Simulation summary

crystal  space group  case  theory  result
rhombohedral Al3Sc2Zn  R-3m  -  AM05  density of states within about 0.2 eV of the Fermi level 0.721 states/eV per atom
hexagonal Ba2Ru  P63mc  -  PBEsol  density of states within about 0.2 eV of the Fermi level 0.943 states/eV per atom
tetragonal AlNbNiRu  I-4m2  -  HSE06  density of states within about 0.2 eV of the Fermi level 0.109 states/eV per atom; shear modulus (Hill average) 87.43 GPa; Young's modulus (Hill average) 231.8 GPa; elastic constant C11 279.1 GPa; elastic constant C12 192.1 GPa; elastic constant C13 184.3 GPa
hexagonal NbS2Se2Sn  P-6m2  at 1 GPa  TPSS  density of states within about 0.2 eV of the Fermi level 0.572 states/eV per atom